Computed values

Calculations on a vacant Si site near the interface of SiO$_{2}$ on 4H-SiC(1-100) (4H-SiC side of interface 2, 0.2 Å deep, C_3O_1 site) with TASK (remark: one site in one model; shallow levels aren't counted; the defect moves or rebonds away from this site; a broken-symmetry spin state) yield an equilibrium charge state for E$_{F}$ = E$_{VBM}$ of 4H-SiC of 2 e and an equilibrium defect charge with E$_{F}$ aligned to the bottom of the conduction band of 4H-SiC of -3 e.
With RPBE on r²SCAN geometries, we obtain for Pt migration by the vacancy mechanism in Ni2Si in Pnma (on Ni's site, paired with a vacancy of Ni, axes b < a < c) (remark: the same calculation in r2SCAN missed its lab check) a diffusion activation energy at constant vacancy concentration of 0.99 eV.